Simulation summary

crystal, space group, functional, result
Co5PdPt2, I4/mmm, DFT-r2SCAN, magnetisation 1.27 T; spin polarisation at Fermi level -70 %
Ti3CrIn2C2, P3m1, DFT-r2SCAN, magnetisation 0.19 T; spin polarisation at Fermi level 6 %
Sc₅Co₄Ni, "P4/mmm, #123", DFT-r2SCAN, magnetisation 0.093 T; spin polarisation at Fermi level 26 %
UNb₃O₁₀, "Fddd, #70", r2SCAN+U, magnetisation 0.061 T
V₃Cr₂Ga₃, "Imm2, #44", DFT-r2SCAN, magnetisation 0.24 T; spin polarisation at Fermi level 16 %
HfZr₂Fe₉, "R3̄m, #166", DFT-r2SCAN, magnetisation 1.24 T; spin polarisation at Fermi level -18 %
Sr₃SbO₆, "R3̄, #148", DFT-r2SCAN, magnetisation 0.075 T; spin polarisation at Fermi level -100 %
CuNb₂O₆ (copper niobate), "C2, #5", DFT-r2SCAN, magnetisation 0.12 T